First-principles data

With r2SCAN, we obtain for tetragonal ZrHfBa₂O₆ (P4/mmm) a formation energy per atom of -3.6 eV/atom.
Calculations on tetragonal perovskite lead titanate (+1.6% (110) biaxial strain, out-of-plane dimension fixed) with PBE+U (remark: doubtful) yield an average electron effective mass of 1.05 m_0.